First-principles data

Co2B(101) (No. 140), thickness t = 8.0 Å by GGA-PBEsol → vacuum work function 4.82 eV
ordered Ta0.5Nb0.5N(010) (No. 44), thickness t = 4.3 Å by HSE → vacuum work function 4.81 eV
SnCuO2 (No. 99), freestanding sheet, 4-layer by PBE+D3(BJ) (remark: doubtful) → vacuum work function 5.05 eV
In(0001) (No. 194), thickness t = 8.3 Å by r2SCAN+rVV10 → vacuum work function 4.00 eV [observed: In (phase not stated): work function 4.12 eV (polycrystal or average over low-index faces)]
NiGa2S4, neutral S vacancy (4-fold site) in a sheet, 28-atom supercell by r²SCAN (remark: doubtful) → vacuum work function 5.45 eV
Pd3PtTe4, (10-10) film, about 7 Å thick, with Se for the outermost Te by LDA → vacuum work function 5.45 eV
NbW2CrP2(110) (No. 99), thickness t = 6.8 Å by r²SCAN (remark: doubtful) → vacuum work function 4.69 eV
Nb2Mn, (0001) slab, approx. thickness: 11 Å, orientation: {111} (parent cubic basis), substitution: Zr for outermost Nb by GGA-PBEsol → vacuum work function 2.80 eV
hexagonal-diamond Ge(0001) (No. 194), slab thickness 13.4 Å, H-passivated by GGA-PBE → vacuum work function 4.31 eV
TiNbO4(010) (No. 65), thickness t = 13.4 Å by r²SCAN → vacuum work function 4.27 eV
β-LiAl(110), thickness t = 6.7 Å by GGA-PBE → vacuum work function 4.05 eV
ordered PdGe0.5Si0.5(100) (No. 4), thickness t = 14.8 Å by RPBE → vacuum work function 4.41 eV
LaCuAl3(100) (No. 107), thickness t = 4.3 Å by r²SCAN → vacuum work function 4.05 eV
NbVN2 (P3m1), (11-20) surface, 7.8 Å film by WC → vacuum work function 3.76 eV
PdTa2Se5, neutral Pd on the Se site (next to 3 Ta) in a sheet, 32-atom supercell by WC (remark: doubtful) → vacuum work function 5.00 eV
PtPdSi2 (Pmn21), (100) surface, 5.3 Å film by GGA-PBEsol → vacuum work function 4.76 eV
ZnSnBi2 (R3m), (11-20) surface, 9.2 Å film by GGA-PBEsol → vacuum work function 4.23 eV
rock-salt TiN(001), thickness t = 6.4 Å by GGA-PBE → vacuum work function 2.88 eV [observed: TiN (Fm-3m): work function 3.74 eV (approximate value)]
hcp Pb (P63/mmc), (0001) surface, 14.6 Å film by SCAN → vacuum work function 3.82 eV [observed: Pb (Fm-3m): work function 4.04 eV (mean of literature values)]
CoTe2(010) (No. 58), thickness t = 12.4 Å by GGA-PBE → vacuum work function 4.68 eV
B1 InP(001), thickness t = 13.7 Å by GGA-PBEsol → vacuum work function 4.64 eV [observed: InP (zincblende, F-43m): work function 4.65 eV (5e+15 carriers per cm³, 300 K, n-type, photoemission)]
ZrCuSi2 (P4/nmm), (100) surface, 7.4 Å film by GGA-PBE → vacuum work function 4.31 eV
ordered Zr0.5Ti0.5N(11-20) (No. 187), thickness t = 6.1 Å by PW91 → vacuum work function 3.51 eV
RhGe, (001) film, about 10 Å thick by rSCAN → vacuum work function 4.66 eV